First-principles data

Task: estimate the r²SCAN result for Ga2 Mg1 (space group #189).
Answer: calculated density 4.95 g/cm³, cohesive energy of the solid 2.58 eV per atom and DOS at EF 0.28 per eV per atom

Task: estimate the DD-RSH-CAM with spin-orbit coupling result for KZnP (space group P63/mmc).
Answer: theoretical bandgap energy 2.0 eV